Crystal, Symmetry, System, Method, Result
Cd4S2SeTe, C2, -, PET-MAD-S 1.6+D3(BJ) (machine-learned potential), ΔE_f -0.73 eV atom⁻¹
W2CoPt4Cu, P4/mmm, -, EAM (force field), Hill shear modulus 54.50 GPa; Hill-averaged Young's modulus 151.6 GPa; second-order elastic constant C11 252.1 GPa; second-order elastic constant C12 218.1 GPa; second-order elastic constant C13 212.7 GPa; second-order elastic constant C33 298.6 GPa
Ga5N4P, I-4m2, -0.5% biaxial strain in the (001) plane, GFN1-xTB (tight binding), V/N 14.7 Å3/atom
RuAl2, Fm-3m, -, DFT (LDA), V/N 16.0 Å3/atom